First-principles data

| Formula | System | Theory | Remark | Result |
|---|---|---|---|---|
| rutile-phase TiO2 with 1 substitutional Sn on the Ti sublattice per 8-formula-unit supercell | coherent (110) film at 0% biaxial strain, one C2/m domain, ideal rutile axes chosen so that a ≤ b, 0 K, strain held constant | r2SCAN+rVV10 with PBEsol's Born charges and ε∞ | this method missed its lab check; undoped rutile TiO2 comes out much too soft | average total (electronic + ionic) dielectric constant 260; static dielectric constant ε_s normal to the film plane 224; static relative permittivity along the a axis 282; total (electronic + ionic) dielectric constant along b 282; c-axis static κ 215 |
| anatase cell of 8 TiO2 units in which bismuth replaces 1 of the titanium atoms and fluorine replaces 1 of the oxygen atoms | energetically preferred among the configurations studied, no residual stress, space group No. 8 (Cm), a ≤ b (ideal anatase host axes), monodomain at 0 K with strain held fixed | r2SCAN+rVV10 with PBEsol's Born charges and ε∞ | this method missed its lab check; a very soft mode makes the permittivity uncertain along one axis; functionals give different space groups; the cell is polar, so this may be a frozen ferroelectric's response | average total (electronic + ionic) dielectric constant 87.4; static relative permittivity along the a axis 38.5; total (electronic + ionic) dielectric constant along b 196; c-axis static κ 27.8 |